Compound, System, Theory, Remark, Result
gas-phase reaction HfEt3 → HfEt2 + Et, -, ωB97M(2)//PBE0-D3(BJ), not checked against measurements, bond dissociation enthalpy (BDE) at 298 K 279.6 kJ mol⁻¹
"InGaZnO4 (amorphous, quench rate = 270 K/ps)", "O atom (bonded to 1 In, 1 Ga and 1 Zn; 2.91 Å from the defect) at an O vacancy holding one H (charge -1; as H on metal; the missing O was bonded to 2 In and 1 Ga; nearest metals Ga at 1.6 Å, In at 2.1 Å, In at 2.7 Å, Ga at 3.5 Å and Ga at 3.6 Å)", LAK on r²SCAN geometries, "such values missed their lab check; a learned potential made the glass; it may ionize in a larger cell; metals trap two of the electrons, and in HSE06 such forms are almost never as stable as charge +1", electric quadrupole coupling constant C_Q of the O-17 nucleus 4.49 MHz